Calculated properties

Task: estimate the DFT (PBEsol) result for the RuTi2B2 (100) surface in P4/mbm (5.8 Å thick film).
Answer: D(E) averaged from about 0.2 eV below to about 0.2 eV above EF 0.870 states/eV per atom

Q: What does MACE-MPA-0+D3(BJ) (machine-learned potential) give for the CaBaSi (010) surface in Pnma (7.5 Å thick film)?
A: The surface energy γ is 0.7 J/m^2.

Task: estimate the PET-MAD-S 1.6+D3(BJ) (machine-learned potential) result for Rb2CdSnTe4 in I-42m.
Answer: cell volume per atom 36 A^3/atom

Task: estimate the DFT (LDA) result for a neutral W vacancy (site 2 of 2) in CuInW2O8 in P2 (24-atom cell, from the pure elements) (remark: doubtful: it includes the strain energy of another functional's geometry).
Answer: defect formation energy 13.4 eV